When Nb$_{2}$ZnCdO$_{7}$ [No. 5] is calculated with DFT-PBEsol, the density is 5.016 g/cm³, the mean distance to the nearest neighbour is 1.901 Å, the lattice constant a is 6.587 Å, the lattice constant b is 9.054 Å, the lattice constant c is 5.358 Å and the β of the conventional cell is 99.81 °. When GaAlCu$_{6}$ [No. 25] is calculated with DFT-PBEsol, the density is 8.258 g/cm³, the mean distance to the nearest neighbour is 2.559 Å, the lattice constant a is 4.175 Å, the lattice constant b is 5.143 Å, the lattice constant c is 4.476 Å and the mean distance from the Al site to its 12 nearest neighbours is 2.571 Å. We ran DFT-PBEsol on Al$_{8}$Fe$_{4}$Zr [No. 139] (collinear AFM, moments changing sign from one (101) plane to the next) and found that its density is 4.982 g/cm³ and its mean distance to the nearest neighbour is 2.524 Å. We ran rev-vdW-DF2 on Cu3GeO4 [Cm] and found that its density is 6.087 g/cm³, its mean distance to the nearest neighbour is 1.936 Å, its lattice constant a is 5.370 Å, its lattice constant b is 3.916 Å, its lattice constant c is 8.892 Å and its β of the conventional cell is 107.3 °. When β-caesium lead iodide is calculated with DFT-PBE, the density is 4.717 g/cm³, the mean distance to the nearest neighbour is 3.385 Å, the lattice constant a is 8.831 Å, the lattice constant c is 6.508 Å and the mean distance from the Pb site to its 6 nearest neighbours is 3.237 Å. Experimentally, it has a = 8.827, c = 6.299 Å (β, tetragonal perovskite, high-temperature phase). When MoWS4 [P-6m2] is calculated with PBE+D3(BJ), the density is 6.510 g/cm³, the mean distance to the nearest neighbour is 2.403 Å, the lattice constant a is 3.151 Å, the lattice constant c is 12.10 Å and the mean distance from the Mo site to its 6 nearest neighbours is 2.399 Å. When double perovskite dicesium sodium yttrium hexachloride is calculated with DFT-PBEsol, the density is 3.242 g/cm³, the mean distance to the nearest neighbour is 2.848 Å, the lattice constant a is 10.65 Å and the mean distance from the Y site to its 6 nearest neighbours is 2.603 Å. Measurements on Cs2NaYCl6 (Fm-3m) find a = 10.732 Å (elpasolite (cubic K2NaAlF6 type), powder X-ray diffraction). When carbon (C) [No. 166] (starting from R-3m structure 1) is calculated with rev-vdW-DF2, the density is 2.213 g/cm³, the mean distance to the nearest neighbour is 1.423 Å, the lattice constant a is 2.465 Å, the lattice constant c is 20.54 Å and the shortest distance from C to another atom is 1.423 Å. In the lab, C (phase not stated) shows a density of 3.52 g/cm³ (denser of two forms listed). We ran DFT-PBEsol on GePbCSn [No. 160] and found that its density is 7.656 g/cm³, its mean distance to the nearest neighbour is 2.422 Å, its lattice constant a is 3.584 Å, its lattice constant c is 48.03 Å and its mean distance from the Pb site to its first shell of neighbours is 2.267 Å. When Sc$_{4}$O$_{3}$Te$_{3}$ [No. 10] is calculated with DFT-PBE, the density is 5.259 g/cm³, the mean distance to the nearest neighbour is 2.410 Å, the lattice constant a is 7.529 Å, the lattice constant b is 3.450 Å, the lattice constant c is 7.870 Å and the β of the conventional cell is 109.4 °. We ran DFT-PBEsol on δ2-molybdenum mononitride and found that its density is 9.245 g/cm³, its mean distance to the nearest neighbour is 2.155 Å, its lattice constant a is 2.897 Å, its lattice constant c is 5.432 Å and its mean distance from the Mo site to its 6 nearest neighbours is 2.155 Å. Experimentally, MoN (hexagonal) has a density of 9.2 g/cm³ (298 K). We ran DFT (LDA) on Ti3W3C2N4 [P3m1] and found that its density is 11.11 g/cm³, its mean distance to the nearest neighbour is 2.097 Å, its lattice constant a is 3.003 Å, its lattice constant c is 14.83 Å and its mean distance from the W site to its 6 nearest neighbours is 2.152 Å.